Computed values

Task: estimate the B2GP-PLYP-D3(BJ)//ωB97X-D3(BJ) result for the gas-phase dissociative electron attachment e⁻ + nBuOH → nBu⁻ + OH (parent molecule: 1-butanol) (remark: not checked against measurements).
Answer: thermochemical threshold energy at 0 K 3.99 eV

Task: estimate the r2SCAN-D4//ωB97X-D3(BJ) result for the Cl⁺ + Cr + 2e⁻ channel in the electron ionization of gas-phase CrCl (remark: not checked against measurements).
Answer: thermochemical threshold energy at 0 K 16.87 eV